r2SCAN+rVV10 run on TlPbNdBr6 [P-31c] finished: electron mass m* in the basal (ab) plane = 3.8 mₑ, electron effective mass along c = 1.8 mₑ